At the r2SCAN meta-GGA level, Zn8TeSe4S3 (P3m1, No. 156) shows a bulk modulus of 66 GPa. At the r2SCAN meta-GGA level, Mn2TaAl (Fm-3m, No. 225) shows a bulk modulus of 112 GPa. At the r2SCAN+rVV10 level, Be3SiPS2Cl3 (I212121, No. 24) shows a bulk modulus of 48 GPa. According to r2SCAN+rVV10, Na5WSbSe8 (P-4, No. 81) has a bulk modulus of 20 GPa. At the r2SCAN meta-GGA level, Ni3ZnGaAl (P4mm) shows a bulk modulus of 174 GPa. At the r2SCAN meta-GGA level, WRe2Ga3Si3 (Pmmn, No. 59) shows a bulk modulus of 212 GPa. At the r2SCAN meta-GGA level, Zr36Au16C18PS (Pm, No. 6) shows a bulk modulus of 156 GPa. At the DFT (PBEsol) level, LuYSeS (R3m, No. 160) shows a bulk modulus of 97 GPa. According to r2SCAN meta-GGA, CdZn4Be3Se8 (P1, No. 1) has a bulk modulus of 67 GPa. According to r2SCAN meta-GGA, lithium niobite (LiNbO2) has a bulk modulus of 160 GPa. According to r2SCAN+rVV10, MoB6O12 (R-3, No. 148) has a bulk modulus of 21 GPa. At the r2SCAN meta-GGA level, Ni9AlSi2 (P-3m1, No. 164) shows a bulk modulus of 228 GPa. According to r2SCAN+rVV10, Cu2BeSiTe4 (Pc, No. 7) has a bulk modulus of 62 GPa. At the r2SCAN meta-GGA level, SrCa4Ni18 (R3m) shows a bulk modulus of 75 GPa. At the r2SCAN meta-GGA level, La7Se10 (P-1, No. 2) shows a bulk modulus of 42 GPa. At the r2SCAN+U+rVV10 level, Na3Ni2TaO6 (C2/m) shows a bulk modulus of 125 GPa.